{"formula": "Y5AlBi2", "sg": "#62", "xc": "r2SCAN+rVV10", "site moments (Al) [μB]": -0.07, "site moments (Bi) [μB]": -0.03}
{"formula": "SrFePtO6", "sg": "#149", "xc": "DFT (r2SCAN)", "bulk modulus [GPa]": 110}
{"formula": "Pt2Cu5Au2", "sg": "#12", "xc": "DFT (r2SCAN)", "elastic constant (C11) [GPa]": 209, "elastic constant (C12) [GPa]": 165, "elastic constant (C13) [GPa]": 163, "elastic constant (C22) [GPa]": 237, "elastic constant (C23) [GPa]": 160, "elastic constant (C33) [GPa]": 223}
{"formula": "ThGeSe", "sg": "I4/mmm", "xc": "DFT (r2SCAN)", "plasma frequency [eV]": 3.40, "rms Fermi velocity [×10⁵ m/s]": 8.02, "resistivity times mean free path [×10⁻¹⁶ Ω m²]": 37.2, "lowest plasma frequency [eV]": 0.99, "highest plasma frequency [eV]": 4.11, "resistivity times mean free path along best axis [×10⁻¹⁶ Ω m²]": 26.0}
{"formula": "CrRu5Al4", "sg": "P4/mmm", "xc": "DFT (r2SCAN)", "largest spin moment within a sphere [μB]": 1.91}
{"formula": "MoGa4", "sg": "#229", "xc": "DFT (r2SCAN)", "absorption of a small sphere in water (400 to 700 nm) [μm²/μm³]": 9.0, "absorption of a small sphere in water (700 to 1350 nm) [μm²/μm³]": 3.0}
{"formula": "PuO2(SO4)", "sg": "P21/c", "xc": "DFT (r2SCAN)", "nearest neighbours (S–O) [Å]": 1.47, "nearest neighbours (Pu–O) [Å]": 1.72}
{"formula": "Mg8PtZn2", "sg": "C2/m", "xc": "DFT (r2SCAN)", "permittivity at 633 nm (ε1)": -25, "permittivity at 633 nm (ε2)": 23}